single As-for-Ir substitution 0.6 Å under the terminating Si plane of IrSi(011), b < a < c setting, As relaxes off-site by RPBE on rescaled rev-vdW-DF2 geometries (remark: the same calculation in rev-vdW-DF2 missed its lab check on pure metals; reference state: a whole plane shifted sideways, so it may depend on the slab's size) => E_seg (vs. equivalent site 3.5 Å deep, negative when this site is preferred) -1.47 eV
ZnTe [F-43m, cubic], O_Te at the (111) intrinsic stacking fault, in the q = 0 charge state by PBEsol on r2SCAN geometries (remark: not checked against measurements) => E_seg at the site nearest the fault plane, negative for binding -0.004 eV, minimum segregation energy among sites near the fault, negative if attractive -0.008 eV